Computed values

Crystal; Space group; System; Theory; Remark; Theoretical band gap [eV]; experiment
Cr3Re2W6; C2/m; -; DFT-PBEsol; -; 0.00; -
Ba3GeSe4; P4/mmm; -; hybrid DFT (HSE06); -; 1.76; -
AlB5N4P2; P-6m2; -; GW (G₀W₀@HSE06); -; 1.82; -
Ag4Ge2S4SeTe; Cm; -2% biaxial strain in the (001) plane; DFT-PBEsol; -; 0.26; -
Au2Ga7Sc; I4/mmm; -; DFT-PBEsol; -; 0.00; -
ordered Ga0.75Al0.25N; P3m1; -1.6% uniaxial strain along [0001]; GLLB-SC; -; 3.88; Ga0.75Al0.25N (alloy): optical gap = 4.2 eV (film, nanostructure, 10 K, approximate absorption edge, waveguide layer in GaN quantum dot heterostructure, photoluminescence excitation)
GeSeTe; Immm; at 3 GPa; HSE06+D3(BJ); -; 0.00; -
KLiNb2S6; R3; +3% biaxial strain in the (10-10) plane, other dimensions held; hybrid DFT (HSE06); -; 2.07; -
Co2PdPt; Pmmm; on the lattice of Co2PtCu; hybrid DFT (HSE06); -; 0.00; -
Ga5AlN4Sb2; P3m1; -; hybrid DFT (HSE06); -; 0.00; -
1T-S2Ti; P-3m1; +2% uniaxial strain along [0001], other dimensions held; sX-LDA; -; 0.42; unstrained S2Ti (CdI2 type, P-3m1): band gap = 0.3 eV (single crystal)
In5Te6; C2/m; -1.5% biaxial strain in the (010) plane; DFT (LDA); -; 0.00; -
GeTaV; Imma; -1.6% uniaxial strain along [100]; hybrid DFT (HSE06); -; 0.00; -
TaPt6Pb; Amm2; -; hybrid DFT (HSE06); -; 0.00; -
CoV3; P63/mmc; -; rMS-RPBEl; -; 0.00; -
Rb2Sb2Sn; Ibam; -; rSCAN; -; 0.82; -
In2Ga2Sb3As; Pm; -; WC; -; 0.00; -
Fe6Ge4NbSi2; P6/mmm; -; HSE12s; -; 0.00; -
Mg2OSc6; Fm-3m; at 4.5 GPa; hybrid DFT (HSE06); -; 0.00; -
Al2MgO6Sn; P-3m1; -; vdW-DF3-opt2; -; 0.00; -
BiO4Sb; I41/amd; -; DFT (r2SCAN); -; 2.77; -
B2Ir3Pu; P6/mmm; +2.4% biaxial strain in the (0001) plane, other dimensions held; MGGAC; -; 0.00; -
As3PSn2Zn2; C2; -; AM05; doubtful: the gap is so narrow that the bands may be crossed or inverted; 0.13; -
CsNa2P; Pmmn; -; SOGGA11-X; -; 2.24; -